{"compound": "interstitially incorporated O2 molecule in amorphous indium-gallium oxide (In:Ga molar ratio of 1:2)", "system": "site: beside a void, form at q = 0: triplet O2, metal bonds: none on either O", "method": "HSE06 (relaxed in HSE06)", "remark": "a learned potential made the glass; not checked against measurements, and a related check on crystals missed; one site in one model", "charge-state transition level (0/-) under the CBM [eV]": 1.17}
{"compound": "O vacancy whose neighbors include 2 N in place of 2 O, near the interface of a-Al2O3 on a-InGaZnO4", "system": "6.4 Å into the a-InGaZnO4 from interface 1", "method": "HISS", "remark": "one site in one model; a metastable level in HSE06; the glass itself may hold the carrier; includes a wider rearrangement of the stack; an unsure charge correction; the same calculation in HSE06 missed its lab check", "defect level (+3/+2) above EV of a-InGaZnO4 [eV]": 2.77}